Computed values

With DFT (PBEsol), we obtain for the step along [011] on the (100) surface of TiN in Fm-3m (unreconstructed, one layer high, from the vicinal (7 -1 1) surface with terraces 10.4 Å wide, second lowest-energy edge termination in PBEsol at midway chemical potentials, whose least coordinated atom is Ti with 3 neighbours, with 0.5 fewer N atoms per period than the crystal and its terraces would have) (remark: such dipoles came out smaller than the few measured ones) a step-edge dipole p_step per unit cell along the step (positive if the work function drops) of -0.180 D.

Calculations on CH3Cl adsorbed on Si-terminated ZrSi2(021) (axes c < a < b) with rev-vdW-DF2 yield a nearest-neighbour Cl_ads–Zr_surf distance of 2.78 Å, a C-H bond length of the adsorbed species of 1.09 Å and a C-Cl bond length of the adsorbed species of 1.83 Å.

With scalar-relativistic ωB97M-V, we obtain for an isolated pair of neutral Sn and Sb atoms (lowest electronic state found, relative to the separate atoms) (remark: not checked against measurements) an energy relative to the separated atoms at R = 0.35 Å of 9396.3 eV, an energy relative to the separated atoms at R = 0.4 Å of 6554.7 eV, an energy relative to the separated atoms at R = 0.45 Å of 4767.5 eV, an energy relative to the separated atoms at R = 0.5 Å of 3544.8 eV, an energy relative to the separated atoms at R = 0.6 Å of 2013.8 eV and an energy relative to the separated atoms at R = 0.7 Å of 1175.1 eV.

Calculations on the reaction Ir(Me-amd)* + O* → Ir(CH3NC(CH3)NCH2)* + OH* on Ir(111) (Me-amd: N,N'-dimethylacetamidinate) with harmonic transition-state theory on optB88-vdW//rev-vdW-DF2 (remark: the same calculation in rev-vdW-DF2 missed its lab check on barriers) yield a lg(k_f/s⁻¹) at 200 °C, site-normalised, unit coverages of -0.2, a lg(k_f/s⁻¹) at 300 °C, site-normalised, unit coverages of 2.0, a lg(k_f/s⁻¹) at 400 °C, site-normalised, unit coverages of 3.6 and a log10 of the reverse rate constant in s⁻¹ at 300 °C, per site at unit coverages of 4.4.

With ωB97M-V//ωB97X-D3(BJ), we obtain for gaseous RuH2Cl (name: chlorodihydridoruthenium) (remark: a species has a lower, rearranged form) a Ru 4d component of the MO emptied upon vertical ionization of 78 %, a Cl 3p component of the MO emptied upon vertical ionization of 17 % and an RMS radius of the vertically ionized orbital of 1.4 Å.

With harmonic transition-state theory on RPBE//rev-vdW-DF2, we obtain for the reaction Rh(acac)(CO)2* + H* → Rh(CO)2* + Hacac* on Rh(111) (Hacac: acetylacetone (enol), acac: acetylacetonate) (remark: the saddle is only one stage's, and another may be higher; DFT didn't follow the whole path) a lg(k_f/s⁻¹) at 200 °C, site-normalised, unit coverages of 0.0, a lg(k_f/s⁻¹) at 300 °C, site-normalised, unit coverages of 2.4, a lg(k_f/s⁻¹) at 400 °C, site-normalised, unit coverages of 4.0 and a log10 of the reverse rate constant in s⁻¹ at 300 °C, per site at unit coverages of 8.4.

With transition-state theory on optB88-vdW//r2SCAN+rVV10, we obtain for the reaction Hf(NMe2)4 → Hf(NMe2)3* + NMe2* (Hf(NMe2)4 = tetrakis(dimethylamido)hafnium) at a full inhibitor layer of hexafluoroacetylacetone (enol) (bound by Hhfac → C5HO2F6* + ½ H2; 2.7 per nm²) on bare Cu(111) (1.48 nm² cell, gas at 10 Pa) (remark: not checked against measurements; from a constrained structure, not a true saddle; the inhibitors move aside, over an unknown barrier; with estimated vibrations) a base-10 logarithm of the unimolecular rate constant from the adsorbed state in s⁻¹ at 250 °C of -9.2.

With ωB97M-V//ωB97X-D3(BJ), we obtain for cleavage of free IrF₂(OH)⁺ into IrF₂ and OH with the charge remaining on IrF₂ (remark: not checked against measurements) a dissociation energy (T = 0 K) of 3.25 eV.

With optB88-vdW//rev-vdW-DF2, we obtain for the conversion of adsorbed Ti(CH₃)Cl₃ and adsorbed SiH₃ into adsorbed Ti(CH₃)Cl₂ and adsorbed SiH₃Cl on Si-terminated C54-TiSi₂(111) (remark: this method puts whole depositions too far uphill; a pose that displaces a surface atom is lower; a pose with a barely broken bond is lower) a reaction energy E_rxn, non-interacting separate adsorbates of 0.62 eV.

With r2SCAN meta-GGA, we obtain for a single interstitial Mo atom in a-Ta₃₆Si₁₄N₅₀ (starting positions at the largest voids, after relaxation, mean over sites) (remark: a learned potential made the glass) an atoms-in-molecules (AIM) charge on Mo at the saddle of the easiest diffusion jump of 0.90 e, a Bader volume of Mo at the transition state of the easiest hop of 15.3 Å3, an on-site magnetic moment of molybdenum at the saddle point of the lowest-activation-energy hop of 0.5 μ_B and a closest-atom distance from Mo at the transition state of the lowest-barrier diffusion hop of 1.99 Å.

Calculations on the gas-phase reaction LaCp2Ph → LaCp2 + Ph with a collision-limit estimate on r2SCAN-D4//PBE0-D3(BJ) (remark: not checked against measurements) yield a log10 of an upper bound on the high-pressure rate constant in s⁻¹ at 200 °C of -14.8, a log10 of an upper bound on the high-pressure rate constant in s⁻¹ at 300 °C of -9.0 and a log10 of an upper bound on the high-pressure rate constant in s⁻¹ at 400 °C of -4.9.

Calculations on gas-phase dissociative attachment (e + As(SiH₃)₂ → SiH₃ + As(SiH₃)⁻) with CCSD(T)//ωB97X-D3(BJ) (remark: not checked against measurements) yield a minimum energy thermochemically required for the reaction at 0 K of 1.02 eV.

Calculations on OH* → H* + O* on Co(0001) with rev-vdW-DF2 yield an oxygen-hydrogen distance in the activated complex (bond being broken) of 1.31 Å, a ν‡ (magnitude of the imaginary frequency, fixed slab) of 1253 cm⁻¹, a q_Bader(ads) at the TS of -0.79 e and a change in forward activation energy on including zero-point energy of -0.19 eV.

Calculations on dysprosium-doped zinc blende GaN, 16.7 at.% on the cation sublattice (fully relaxed, single Ga₄₀Dy₈N₄₈ SQS) with DFT (PBEsol) (remark: not checked against measurements) yield a lattice constant a of 4.618 Å.

Calculations on a 4-layer stack of InSe in AbbA BccB CbbC AccA stacking (stacking sequence read from the bottom up, capital letters denote anions) with HSE06 on r2SCAN+rVV10 geometries (remark: not checked against measurements) yield a layer 1 character of the conduction-band minimum (bottom layer = 1) of 19 %, a layer 2 character of the conduction-band minimum (bottom layer = 1) of 31 %, a layer 3 character of the conduction-band minimum (bottom layer = 1) of 31 % and a layer 4 character of the conduction-band minimum (bottom layer = 1) of 19 %.

With r2SCAN+rVV10 with PBEsol's Born charges and ε∞, we obtain for r-TiO₂ (rutile phase) ((111) film at +2% biaxial strain, space group C2, the ideal rutile cell's axes a ≤ b, single domain at 0 K and fixed strain) (remark: this method missed its lab check; functionals give different space groups; undoped rutile TiO2 comes out much too soft) an isotropic average of the static dielectric tensor of 344, an out-of-plane static dielectric constant of 227, a static k-value in the a direction of 243, an ε_b(0) of 243 and a c-axis static dielectric constant of 550.